At the r2SCAN+rVV10 level, C11H15N5O3S (P21) shows a shortest H–O bond length of 0.98 Å, a shortest H–N bond length of 1.01 Å, a shortest C–H bond length of 1.08 Å, a shortest C–N bond length of 1.32 Å, a closest C–C contact distance of 1.41 Å and a shortest C–O bond length of 1.41 Å.